Simulation summary

Compound & Space group & Case & Functional & θ_D^el [K] & observed \\
\hline
Na₂ZnBr₂I₂ & P1 & - & HSE & 88.18 & - \\
HgGaAlSe3Te & P1 & - & HSE & 205.5 & - \\
CrCo₂ & Pnma & - & r²SCAN & 624.5 & - \\
B2 FeRh & Pm-3m & - & r²SCAN & 416.6 & - \\
CoCu₃ & Pm-3m & - & GGA-PBEsol & 381.5 & - \\
CaScS₂ & R-3m & - & HSE & 519.2 & - \\
Ba₂Ir₂Al₇Sn & P2/m & - & GGA-PBEsol & 296.1 & - \\
Zr₄Ti₂WBi & Amm2 & - & GGA-PBEsol & 238.8 & - \\
Cu₂PbTe₃ & Imm2 & under 2 GPa & r²SCAN & 161.8 & - \\
CoPtSi2 & Pmc21 & - & r²SCAN & 470.8 & - \\
ZrHf₂S & Cmcm & - & HSE & 308.7 & - \\
CsAgSe & Cmcm & - & r²SCAN & 111.1 & - \\
Ga₆AlP₃As₄ & Imm2 & - & PET-MAD-S 1.6 (machine-learned potential) & 365.3 & - \\
PuSe & Pm-3m & - & GGA-PBEsol & 224.3 & - \\
Cu₃PtZn & C2/c & - & GGA-PBEsol & 287.7 & - \\
Os₂BC₃ & Fmm2 & - & r²SCAN & 495.9 & - \\
KSnS2 & R-3m & - & LDA & 255.2 & - \\
InAl₂GaSb₃As & Pm & - & PET-OMat-S (machine-learned potential) & 249.7 & - \\
Ti₃MoZn₂ & Cmmm & - & GGA-PBEsol & 350.6 & - \\
AuAg₂Bi₄ & C2/m & same cell size and shape as AuAg₂Sn₄ & GGA-PBEsol & 127.8 & - \\
Li₂HgGeS₂Se₂ & Fmm2 & - & GGA-PBEsol & 213.1 & - \\
Co₂NiCuAl₄ & Pmm2 & - & r²SCAN & 588.4 & - \\
Ta5Nb3N8 & Amm2 & - & GGA-PBEsol & 629.7 & - \\
B27-TiB & - & - & HSE & 1021 & Debye temperature = 662 K (calorimetric, traces of TiB2, low-temperature specific heat) \\